DFT results

SiBr<sub>2</sub>N(CH<sub>3</sub>)<sub>2</sub>* → N(CH<sub>3</sub>)<sub>2</sub>* + SiBr<sub>2</sub>* on the Sc/Si-terminated ScSi(010) surface (lattice parameters c < a < b) by optB88-vdW//rev-vdW-DF2 (remark: not checked against measurements) => reaction energy for separately adsorbed reactants and products -0.56 eV
reaction SiH2Cl2* → SiHCl2* + H* on Si-terminated MnP-type RhSi(011) (axes b < a < c) precovered with 4.4 CH2CHCH2 per nm², 1.58 nm² cell by optB88-vdW//rev-vdW-DF2 (remark: not checked against measurements; the layer rearranges into a higher form than its reference, and a lower one may exist) => reaction energy for separately adsorbed reactants and products -0.13 eV
amorphous In-Ga-Zn oxide (In:Ga:Zn = 2:1:2), O atom (bonded to 1 In, 1 Ga and 2 Zn at 1.84 to 2.39 Å), defect-free, quenched sample 6 by LAK on r2SCAN geometries (remark: such values missed their lab check; a learned potential made the glass) => oxygen-17 quadrupolar coupling C_Q 4.11 MHz
atomic C adsorbed on Si-terminated tetragonal WSi2(112) precovered with 4.8 Cl per nm², 1.24 nm² cell by r2SCAN+rVV10//rev-vdW-DF2 (remark: the same calculation in rev-vdW-DF2 missed its lab check on clean surfaces) => reaction energy of formation from gaseous CH<sub>4</sub> and gaseous H<sub>2</sub> 2.52 eV
β-Si<sub>3</sub>N<sub>4</sub> (0001) surface without adsorbates, N atom (bonded to 2 C and Zr, and to Si of the surface; one of 3 alike) of intact adsorbed Zr(NEtMe)4, coverage 0.67 per nm² by r2SCAN ΔSCF on r2SCAN+rVV10 geometries (remark: its lab check passed, but had no case like this; the surface is metastable, as it has a lower form; partly dissociated, with a bond stretched by over 18%) => N 1s BE (vs. E<sub>vac</sub> of the adsorbate-free surface, one-point calibration to experiment) 404.51 eV, binding energy offset of the nitrogen 1s photoemission peak from the substrate's own peak 1.87 eV, initial-state N 1s chemical shift referenced to the substrate signal 1.78 eV, final-state term of ΔE<sub>B</sub>(N 1s) relative to the substrate peak 0.09 eV
amorphous In<sub>2</sub>O<sub>3</sub> network, reaction In-O + H2S → In-SH + H-O of one molecule with one In-O bond, lowest found in a search over such bonds by r2SCAN+rVV10 (remark: this method missed its lab check on reaction energies; a learned potential made the glass; the search is unsure in glasses with a metal; includes a lasting rearrangement of the glass) => energy of reaction from the separated gas molecule and glass, negative when energetically favored 0.82 eV
amorphous indium gallium zinc oxide with an atomic ratio of In:Ga:Zn = 1:4:1, O atom (bonded to 3 Ga; 2.73 Å from the defect) at interstitial H (charge -1; as a hydroxyl; nearest metals Ga at 2.4 Å, In at 2.7 Å, Ga at 3.0 Å, Ga at 3.3 Å and Ga at 3.4 Å) by HSE06 on r2SCAN geometries (remark: such values missed their lab check; a learned potential made the glass; metals trap two of the electrons, and in HSE06 such forms are almost never as stable as charge +1; includes a lasting rearrangement of the glass) => oxygen-17 quadrupolar coupling C_Q 4.50 MHz
Rh(acac)(cod) adsorbed on Rh(111) precovered with 5.1 O per nm², 1.57 nm² cell, acac: acetylacetonate, cod: 1,5-cyclooctadiene by r2SCAN+rVV10//rev-vdW-DF2 (remark: the same calculation in rev-vdW-DF2 missed its lab check on clean surfaces; the slab's lower magnetic state isn't used) => adsorption energy ΔE<sub>ads</sub> (exothermic negative) -2.68 eV, ΔE<sub>ads</sub> relative to the clean surface (positive = weaker adsorption) 0.69 eV
bare alpha-Al<sub>2</sub>O<sub>3</sub> (1-102), surface Al atom (bonded to 5 O, and to F of the adsorbate; level with the adsorbate-free surface's top heavy atom) beside reacted HF (split into F (on Al) and H (on O)), coverage 0.82 per nm² by HSE06 ΔSCF on r2SCAN+rVV10 geometries (remark: its lab check passed, but had no case like this; other products may be lower) => binding energy offset of the aluminum 2p3/2 photoemission peak from the substrate's own peak 0.09 eV
F on O's site in amorphous In-Ga-Zn oxide (In:Ga:Zn = 5:1:3), at an O site originally bonded to Zn at 1.99 Å, In at 2.05 Å, In at 2.09 Å by DD-PBE0 (remark: a learned potential made the glass; not checked against measurements; one site in one model) => Fermi level, counted upwards from the conduction band minimum, at which the ion takes two electrons and parts into a neutral O vacancy and a distant ion (charge +1) 0.17 eV
SnSSe/ZrSe<sub>2</sub> heterobilayer (SnSSe on top, ordered Se-Sn-S from the bottom) under interlayer sliding from AbC AbC to AbC BcA stacking, sites lettered from the bottom, anions in capitals, strained to a common lattice by DFT-LDA (remark: not checked against measurements; rough, as the gap is nearly or fully closed) => change in the electrostatic potential discontinuity, top-side minus bottom-side vacuum -108.6 mV, 2D ferroelectric polarization (half the magnitude of the out-of-plane dipole change per area on switching) 0.481 pC/m, barrier for layer sliding away from the AbC AbC registry 33.45 meV per unit cell, sliding barrier per area out of AbC AbC stacking 2.818 meV Å⁻², sliding barrier out of AbC BcA stacking 4.66 meV per unit cell, peak interlayer shear stress (AbC AbC start) 518 MPa
single Na adatom on the W(110) surface by DFT (PBEsol) (remark: the same calculation in r2SCAN+rVV10 missed its lab check on metal adatoms) => adatom adsorption energy, E<sub>ads</sub> = E(slab+atom) − E(slab) − E(atom) -2.294 eV
the reaction AlH(N(CH3)3)* → Al(N(CH3)3)* + H* on Al/Cu-terminated θ-CuAl2(101) by rev-vdW-DF2 (remark: this method puts whole depositions too far uphill) => reaction energy for separately adsorbed reactants and products -0.18 eV
bare AlN(10-10) surface, band of the C-H stretch of CH3 bonded to N (the 4th highest in wavenumber of 6 such; 2 modes per cell) at the reacting site after the step Hf(NMe2)4 → Hf(NMe2)3* + NMe2*, 0.9 nm² cell by rev-vdW-DF2 (remark: not checked against measurements; the product may have lower forms) => surface-normal component of the infrared intensity per cell 27 km/mol
hydroxylated α-cristobalite SiO<sub>2</sub>(101) with 4.9 single silanols per nm², reaction O-Ni(C5H5)* + HCOOH → O-Ni(O2CH)* + CpH (co-reactant's ligand exchange; following O-H* + NiCp2 → O-Ni(C5H5)* + CpH; the grafted Ni is bonded to one O of the surface), 1.63 nm² cell by r2SCAN+rVV10 (remark: this method missed its lab check on barriers; a barrierless path may exist; a higher saddle may lie on the way; a spin crossing wasn't calculated; the path ends above the lowest product, and the step's own rise may be far lower) => ΔE‡_overall, largest rise from any state to a subsequent one, desorption step included 1.73 eV
a single Ir adatom on Ag(111) under 3% of biaxial tension by DFT (PBEsol) (remark: the same calculation in r2SCAN+rVV10 missed its lab check on metal adatoms; functionals disagree on its spin) => adatom adsorption energy, E<sub>ads</sub> = E(slab+atom) − E(slab) − E(atom) -3.975 eV